First-principles data

formula; symmetry; system; theory; D(E) averaged from about 0.4 eV below to about 0.4 eV above EF [states/eV per atom]
dizirconium silicide (Zr2Si); No. 140; Co incorporated on the Si sublattice, 1 out of 8; r²SCAN; 0.743